Simulation summary

With r2SCAN+rVV10, we obtain for sphalerite-type GaN with Li and Hf occupying 2.08% and 4.17% of the cation sublattice, respectively (zero pressure, one Ga45Hf2LiN48 SQS) an average Bader charge of Ga of 1.65 e, an average Bader charge of Li of 0.87 e, an average Bader charge of Hf of 2.32 e and an average Bader charge of N of -1.66 e.
Calculations on Ca-Zr co-doped h-BN-like GaN (16.7% Ca, 16.7% Zr of cation sites), constrained to be planar (-2% biaxial strain relative to the wurtzite phase's (0001) plane, one Ga32Ca8Zr8N48 SQS cell) with r2SCAN+rVV10 yield an average Bader charge of Ga of 1.62 e, an average Bader charge of Ca of 1.43 e, an average Bader charge of Zr of 2.32 e and an average Bader charge of N of -1.70 e.